LDA gives tetragonal Zn₂Pb₃S₅ (No. 139) (remark: doubtful: the gap is so narrow that the bands may be inverted) a hole mass (harmonic mean over directions) of 0.235 m_e.

LAK gives C16H10ZnN4O2 (P-1) a hole mass (harmonic mean over directions) of 2.361 m_e.

r²SCAN predicts that rhombohedral KPF₆ (potassium hexafluorophosphate) (No. 148) has a hole mass (harmonic mean over directions) of 6.718 m_e.

PBEsol gives Ag2CdSiS3Te (Cm) (+1.6% biaxial strain in the (001) plane) a hole mass (harmonic mean over directions) of 0.706 m_e, an energy relative to the unstrained cell of 1.801 meV/atom and a mean in-plane stress, positive in tension of 0.797 GPa.

r²SCAN gives Mg2HgZnS4 (I-42m) (+2.25% shear strain between [100] and [001]) a hole mass (harmonic mean over directions) of 0.498 m_e, an energy relative to the unstrained cell of 1.150 meV/atom and a shear stress of 0.726 GPa.

LDA predicts that monoclinic Cs₂H₂Te (No. 15) (remark: doubtful) has a hole mass (harmonic mean over directions) of 2.327 m_e.

rVV10 gives triclinic C₂₂H₁₂O₂ (No. 1) a hole mass (harmonic mean over directions) of 3.561 m_e.

BEEF-vdW gives rhombohedral SnCdPb₂Se₄ (No. 166) a hole mass (harmonic mean over directions) of 0.290 m_e.